{"formula": "Pd2Cu3Zn3", "sg": "No. 47", "xc": "DFT-r2SCAN", "average partial charge on palladium by Bader partitioning [e]": -0.53, "average partial charge on copper by Bader partitioning [e]": 0.02, "average partial charge on zinc by Bader partitioning [e]": 0.33}